Calculated properties

Compound	Method	Result
silicon migration pathway O–Si(IV)–O at the interface between (001) silicon and SiO<sub>2</sub> (model A, around site 29, 148° and 165° Si–O–Si angles)	r²SCAN (CP2K, relaxed, arrangements: 3)	formation energy (reference: atom in c-Si) 3.27 eV; total-energy change for the migration step 1.36 eV
As hopping along O-Si⁴⁺-O at a Si(111)/SiO2 interface, model D (around 24: Si-O-Si 145° and 134°)	PET-MAD (a learned potential)	formation energy (reference: atom in c-Si) 4.08 eV; total-energy change for the migration step 1.05 eV
P hopping along Si³⁺-O-Si³⁺ at a Si(110)/SiO2 interface, model E (across 21: Si-O-Si 139°)	HSE06 (CP2K, on a learned potential's structure)	formation energy (reference: atom in c-Si) 4.06 eV; total-energy change for the migration step 0.814 eV
O–Si⁴⁺–O migration pathway of germanium around site 8 at the interface between Si(110) and SiO<sub>2</sub> (model A, Si–O–Si angles of 129° and 153°)	HSE06	formation energy (reference: atom in c-Si) 3.84 eV; total-energy change for the migration step -0.100 eV; migration barrier E<sub>m</sub> 0.469 eV
boron diffusion step via the 139° Si³⁺–O–Si³⁺ linkage (site 21) in Si(110)/SiO<sub>2</sub> interface model E	HSE06 (VASP, on a learned potential's structure, mesh: 2)	formation energy (reference: atom in c-Si) 3.13 eV; total-energy change for the migration step -0.172 eV
Pb hopping along O-Zn(for Si⁴⁺)-O at a Si(110)/SiO2 interface, model D (around 8: Si-O-Si 127° and 136°)	PET-MAD (a learned potential)	formation energy (reference: atom in c-Si) -3.76 eV; migration barrier E<sub>m</sub> 2.15 eV
carbon diffusion via the O–Si⁴⁺–O path around site 30 (∠Si–O–Si = 153° and 157°) in model B of the +4.0%-strained Si(001)/SiO<sub>2</sub> interface	PET-MAD (a learned potential)	formation energy (reference: atom in c-Si) 3.59 eV; total-energy change for the migration step 0.172 eV
Ge hopping along S(for O)-Si⁴⁺-S(for O) in amorphous SiO2, model E (around 31: Si-O-Si 120° and 120°)	PET-MAD (a learned potential)	formation energy (reference: atom in c-Si) 2.34 eV; migration barrier E<sub>m</sub> 1.30 eV
Pb jump along O-Ge-O, with Ge replacing Si⁴⁺, at the model D Si(110)/SiO<sub>2</sub> interface (around site 32, ∠Si-O-Si = 158° and 128°)	HSE06 (VASP, on relaxed structures, force limit: 0.02)	formation energy (reference: atom in c-Si) 1.48 eV; migration barrier E<sub>m</sub> 0.226 eV
a-SiO<sub>2</sub> model C with Sb migrating around site 60 along O-Si(IV)-O (Si-O-Si = 131° and 129°)	HSE06 (CP2K, on a learned potential's structure)	formation energy (reference: atom in c-Si) 3.72 eV; total-energy change for the migration step 0.697 eV
Ge jump along O–Sn–O at Si(001)/SiO<sub>2</sub> with interface roughness (Sn replacing Si⁴⁺, around 32, Si–O–Si bond angles of 163° and 128°)	PET-MAD (a learned potential)	formation energy (reference: atom in c-Si) 3.88 eV; total-energy change for the migration step -3.34 eV
Si hopping along C(for Si⁰)-Si²⁺-O at a Si(001)/SiO2 interface, model B (entry 46: Si-Si 2.34 Å, Si-O-Si 150°) at +1.4% strain	PET-MAD (a learned potential)	formation energy (reference: atom in c-Si) 2.77 eV; total-energy change for the migration step 1.25 eV
B hopping along Si²⁺-O-C(for Si³⁺) at a Si(001)/SiO2 interface, model B (across 19: Si-O-Si 148°) at -1.2% strain	PET-MAD (a learned potential)	formation energy (reference: atom in c-Si) 2.36 eV; total-energy change for the migration step -1.62 eV
Si hopping along Si⁰-Ge(for Si³⁺)-O at a Si(001)/SiO2 interface, model A (entry 1: Si-Si 2.39 Å, Si-O-Si 118°)	HSE06 (CP2K, on a learned potential's structure)	formation energy (reference: atom in c-Si) 3.71 eV; total-energy change for the migration step -0.700 eV
O hopping along Ge(for Si⁴⁺)-BH(for O)-Si⁴⁺ in amorphous SiO2, model C (across 46: Si-O-Si 162°) at +5.0% strain	PET-MAD (a learned potential)	formation energy (reference: atom in c-Si) -0.675 eV; total-energy change for the migration step -3.86 eV
As jump across Si–O–Si bridge 33 (149°) of the model A Si(111)–SiO<sub>2</sub> interface at +0.4% strain, following Ge (in place of Si³⁺), NH (in place of O) and Si⁴⁺ in that order	PET-MAD (a learned potential)	formation energy (reference: atom in c-Si) 3.41 eV; total-energy change for the migration step 1.01 eV
As diffusion via the O–Si⁴⁺–S_O path at the Si(110)/SiO<sub>2</sub> interface (ε = -5.0%, model E, site 25, ∠Si–O–Si = 157°, 138°)	r²SCAN (VASP, relaxed, arrangements: 3, spin orbit: False)	formation energy (reference: atom in c-Si) 3.11 eV; total-energy change for the migration step -0.642 eV
N hop along O-Si(IV)-S (S on the O site, SiO<sub>2</sub>/Si(111) interface, model A, around site 19, θ(Si-O-Si) = 140° and 130°)	PET-MAD (a learned potential)	formation energy (reference: atom in c-Si) 3.10 eV; migration barrier E<sub>m</sub> 0.158 eV
Si hopping along O-Si⁴⁺-S(for O) at a Si(001)/SiO2 interface, model A (around 32: Si-O-Si 167° and 165°) at -5.0% strain	PET-MAD (a learned potential)	formation energy (reference: atom in c-Si) 4.49 eV; migration barrier E<sub>m</sub> 0.211 eV
jump of oxygen across the O-Si(IV)-O unit at site 60 (Si-O-Si angles of 131° and 129°) in model C of amorphous SiO<sub>2</sub>	PET-MAD (a learned potential)	formation energy (reference: atom in c-Si) 4.33 eV; total-energy change for the migration step 0.177 eV
Ge hopping along C(for Si²⁺)-O-Si²⁺ at a Si(001)/SiO2 interface, model A (across 7: Si-O-Si 138°) at -6.0% strain	HSE06 (VASP, on relaxed structures, mesh: 4)	formation energy (reference: atom in c-Si) 1.49 eV; total-energy change for the migration step 1.56 eV
Pb jump along Si(0)–Sn–O with Sn in place of Si(III) at the SiO<sub>2</sub>/Si(001) interface (model A, entry 1, d(Si–Si) = 2.39 Å, θ(Si–O–Si) = 118°)	PET-MAD (a learned potential)	formation energy (reference: atom in c-Si) 2.83 eV; total-energy change for the migration step -3.31 eV
Si hopping along CH2(for O)-Si⁴⁺-O at a Si(001)/SiO2 interface, model A (around 3: Si-O-Si 124° and 162°) at -5.0% strain	PET-MAD (a learned potential)	formation energy (reference: atom in c-Si) 4.16 eV; total-energy change for the migration step 0.405 eV
Na migrating along O-Si⁴⁺-O in a-SiO<sub>2</sub> (model D, around site 18, Si-O-Si angles 116° and 148°)	HSE06	formation energy (reference: atom in c-Si) -2.10 eV; total-energy change for the migration step 0.433 eV; migration barrier E<sub>m</sub> 3.71 eV